Simulation summary

With r2SCAN meta-GGA, we obtain for Ti$_{3}$Ga$_{5}$ (Cmcm, #63) a R at λ = 450 nm of 46 %, a R at λ = 550 nm of 49 %, a R at λ = 633 nm of 50 % and a R at λ = 650 nm of 51 %.